According to DD-PBE0 on HSE06 geometries, the Zr–O complex (Zr_Ga–O_i) in beta-Ga2O3 (charge 0, spin 1/2, on the Ga site with 6 O at a mean 2.00 Å, about C1 symmetry, nucleus: Ga with 4 O at 1.83 to 1.89 Å, 2.38 Å from the atom with the most spin) (remark: this charge is never the stable one; the isotropic part lacks core polarization) has an isotropic hyperfine parameter a(⁶⁹Ga) of -42.7 MHz and an axial hyperfine coupling constant b of ⁶⁹Ga (with A∥ = a + 2b) of -1.21 MHz. According to DD-PBE0 on HSE06 geometries, Ga-site Ru (Ru_Ga) in GaN (charge 0, spin 1/2, about Cs symmetry, nucleus: Ga with 4 N at 1.94 to 1.95 Å, 3.17 Å from the atom with the most spin, mean of 2 alike) (remark: the isotropic part lacks core polarization) has an isotropic hyperfine parameter a(⁶⁹Ga) of -13.0 MHz and an axial hyperfine coupling constant b of ⁶⁹Ga (with A∥ = a + 2b) of 1.28 MHz.